First-principles data

monoclinic As2Se3 (arsenic triselenide) (C2/m) / HSE06+D3 / magnetic moment per atom 0.00 μB per atom
tetragonal Tl2BaSnTe4 (P-421c) / r2SCAN+rVV10 / atomic volume 35.3 Å³/atom
LiScAu (Cmcm) / BEEF-vdW / magnetic moment per atom 0.00 μB per atom
trigonal MgZn2O3 (P3m1) / DFT (r2SCAN) / atomic volume 11.8 Å³/atom
RbBiMo2O8 (P21/c), (010) surface / DFT (r2SCAN) / IP 7.36 eV
monoclinic Hf3CN (C2/m) / DFT (r2SCAN) / density 12.99 g/cm^3 / formation energy ΔE_cp relative to the most competing phases -10 meV per atom / cohesion energy 7.64 eV per atom / total DOS at the Fermi energy 0.29 per eV per atom
orthorhombic ZrTa3S8 (Pmma), (100) surface plane / r2SCAN+rVV10 / WF 6.18 eV
rhombohedral Ba3Sr2In2Se6 (R-3m) / DFT (r2SCAN) / atomic volume 34.0 Å³/atom
rhombohedral ordered ScSb0.5As0.5 (R-3m) / r2SCAN+rVV10 / E_form -1.35 eV per atom
monoclinic Gd2Si2O7 (gadolinium pyrosilicate) (C2/m), temperature: 300 / DFT (r2SCAN) (remark: without scattering by spins) / largest principal value of the r2SCAN BTE lattice thermal conductivity tensor at room temperature 8.07 W/(m·K) / average LTC at room temperature excluding isotope scattering, from r2SCAN Boltzmann transport calculations 6.19 W/(m·K) / r2SCAN phonon thermal conductivity in the a direction at room temperature from Boltzmann transport theory 8.05 W/(m·K) / phonon thermal conductivity along b at room temperature from r²SCAN Boltzmann transport calculations 4.43 W/(m·K) / c-axis lattice thermal conductivity at room temperature from the Boltzmann transport equation with r2SCAN 5.97 W/(m·K)
hexagonal Ba4Zn3Ga5 (P-6m2) / DFT (r2SCAN) / atomic volume 28.7 Å³/atom
monoclinic Be5Si2N6 (C2/c) / hybrid DFT (HSE06) / atomic volume 7.7 Å³/atom
ZnIn5Sn2O12 (I212121) / DFT (r2SCAN) / E_form -1.77 eV per atom
monoclinic Ca7Pb6La2Ge6Si3O34 (Pm) / DD-RSH-CAM with spin-orbit coupling / computed DD-RSH-CAM direct–fundamental gap difference E_g,dir − E_g 0.02 eV
Li4MoO5 (Cc) / r2SCAN+U, harmonic / lowest optical phonon frequency at Γ from r2SCAN+U (negative if imaginary) 113 cm^-1 / max. phonon frequency at q = 0 (r2SCAN+U, without NAC) 845 cm^-1 / r2SCAN+U frequency of the lowest cell-doubling zone-boundary phonon (imaginary modes listed as negative) 65 cm^-1 / largest imaginary phonon frequency (r2SCAN+U, reported as negative, 0 if none) 0 cm^-1 / phonon ω_max (r2SCAN+U) 868 cm^-1 / ⟨ω_ph⟩ (r2SCAN+U) 395 cm^-1
tetragonal ZnBe3Se4 (I-42m) / r2SCAN+rVV10 / incompressibility 78 GPa
triclinic H8SiBC4N (P-1) / hybrid DFT (HSE06) / computed minimum vertical gap between the valence and conduction bands 2.10 eV
Gd8Sc8W7TeO48 (P1) / DFT (r2SCAN) / incompressibility 161 GPa
trigonal Gd5Zn2As3O5 (P3m1) / LAK / E_form -2.41 eV per atom
CuTa2O6 (Pbcn) / r2SCAN+U / density 8.51 g/cm^3 / formation energy ΔE_cp relative to the most competing phases 18 meV per atom
trigonal CuIrTe2 (P-3m1), (10-12) surface plane / DFT (PBEsol) / surface energy σ 0.59 J/m2
trigonal ScZr2N3 (P-3m1) / DFT (r2SCAN) / atomic volume 11.8 Å³/atom
rhombohedral Cr3TcBe (R3m) / hybrid DFT (HSE06) / computed E_g 0.14 eV
rhombohedral SrLa2Si2S2 (R-3m), (10-14) surface plane / DFT (r2SCAN) / WF 3.07 eV